DFT results

Na3PaNp2Se6 in C2/m was studied in r²SCAN+rVV10, where its average volume per atom equals 26.2 Å3/atom. CsCdPbAs2 in C2/m was studied in r²SCAN+rVV10, where its average volume per atom equals 30.7 Å3/atom. Within r²SCAN, Ta7Nb2Pd in P-1 is found to have an average volume per atom of 17.7 Å3/atom. Within r²SCAN, NbNi4Zn in F-43m is found to have an average volume per atom of 12.1 Å3/atom. TlHF2 in I4/mcm was studied in r²SCAN, where its average volume per atom equals 15.3 Å3/atom. Within r²SCAN, HfCuAuZn in F-43m is found to have an average volume per atom of 16.0 Å3/atom. RbMgRhF6 in Imma was studied in r²SCAN, where its average volume per atom equals 15.1 Å3/atom. Mn4As3 in C2/m was studied in r²SCAN, where its average volume per atom equals 17.1 Å3/atom. SnIrSe in P21/c was studied in r²SCAN, where its average volume per atom equals 20.4 Å3/atom. WCl4 in P-1 was studied in r²SCAN+U+rVV10, where its average volume per atom equals 24.6 Å3/atom. PdSnAs2 in C2/m was studied in r²SCAN, where its average volume per atom equals 20.8 Å3/atom. CsMgMoCl6 in P312 was studied in r²SCAN+U+rVV10, where its average volume per atom equals 30.9 Å3/atom. La2PdAl6Si4 in R-3m was studied in r²SCAN, where its average volume per atom equals 20.7 Å3/atom. Within r²SCAN, TmCoSi in Pnma is found to have an average volume per atom of 16.0 Å3/atom. LaHgGe in C2/m was studied in r²SCAN, where its average volume per atom equals 26.0 Å3/atom. Hf12ZrN7 in R-3 was studied in r²SCAN, where its average volume per atom equals 15.1 Å3/atom. Fr2GeOS2 in C2/m was studied in r²SCAN+rVV10, where its average volume per atom equals 32.0 Å3/atom. Cs2SrCeSe4 in P2/m was studied in r²SCAN+rVV10, where its average volume per atom equals 34.8 Å3/atom. Ce2ThSi6 in P6/mmm was studied in r²SCAN, where its average volume per atom equals 20.2 Å3/atom. Within r²SCAN, SrMgAu10 in Pmmm is found to have an average volume per atom of 20.7 Å3/atom. Within r²SCAN, MnRu4Ge3 in I4/mmm is found to have an average volume per atom of 13.5 Å3/atom. FePt5 in Cmmm was studied in r²SCAN, where its average volume per atom equals 14.9 Å3/atom. Within r²SCAN, Ba2AlPaO6 in Fm-3m is found to have an average volume per atom of 14.2 Å3/atom. Within r²SCAN, Ca5N2Se2 in C2/m is found to have an average volume per atom of 21.8 Å3/atom. Within r²SCAN, Cr3NiAs4 in P2/m is found to have an average volume per atom of 16.2 Å3/atom. CsCaHfF7 in Cmcm was studied in r²SCAN, where its average volume per atom equals 16.8 Å3/atom. Within r²SCAN, Ba8SrAg2 in C2/m is found to have an average volume per atom of 56.1 Å3/atom. BiNiSe in Pmn21 was studied in r²SCAN, where its average volume per atom equals 20.8 Å3/atom. Within r²SCAN+rVV10, Rb2Ce2PaSe6 in C2/m is found to have an average volume per atom of 35.1 Å3/atom. Cs2KYCl6 in P21/c was studied in r²SCAN+rVV10, where its average volume per atom equals 33.7 Å3/atom. C8H10Ag2N6O4S in C2/c was studied in r²SCAN+rVV10, where its average volume per atom equals 9.6 Å3/atom. Within r²SCAN+U, RaV(PO4)2 in C2/m is found to have an average volume per atom of 14.0 Å3/atom.